DFT results

At the ωB97X-D3(BJ) level, gaseous IrO2F2 (name: difluorodioxoiridium) shows a shortest Ir-O distance (center to ligand) of 1.686 Å, a longest Ir-O distance (center to ligand) of 1.696 Å, a Ir-F distance (center to ligand) of 1.872 Å, a F-Ir-F angle of 80 degrees, a smallest F-Ir-O angle of 113 degrees and a largest F-Ir-O angle of 117 degrees.